Calculated properties

When Al3Pt5 (Cmmm, No. 65) is calculated with EAM (force field) (remark: doubtful: it relaxed to a cell whose proportions differ from the given one's by over 8%; without LO-TO splitting), the ω_max(Γ) is 299 cm⁻¹. When As4BGa4P (Imm2, No. 44) is calculated with PET-MAD-S 1.6 (machine-learned potential) (remark: without LO-TO splitting), the ω_max(Γ) is 597 cm⁻¹. When zinc-blende Si0.5Sn0.5 (-0.75% isotropic strain within the (111) plane) is calculated with r2SCAN meta-GGA (remark: without LO-TO splitting), the ω_max(Γ) is 354 cm⁻¹. We ran PET-OMat-S (machine-learned potential) on GaNi4SbSn2 (I4/mmm, No. 139) (remark: without LO-TO splitting) and found that its ω_max(Γ) is 228 cm⁻¹. We ran PET-OMat-S (machine-learned potential) on PdPt6 (R-3m, No. 166) (remark: without LO-TO splitting) and found that its ω_max(Γ) is 167 cm⁻¹. We ran PET-OMat-S (machine-learned potential) on Ga3AlBAs5 (R3m) (remark: without LO-TO splitting) and found that its ω_max(Γ) is 601 cm⁻¹. When Hf4InRu5 (P4/mmm, No. 123) is calculated with DFT (PBEsol) (remark: without LO-TO splitting), the ω_max(Γ) is 226 cm⁻¹. We ran PET-OMat-S (machine-learned potential) on CrMn3Mo2 (R-3m, No. 166) (remark: without LO-TO splitting) and found that its ω_max(Γ) is 358 cm⁻¹.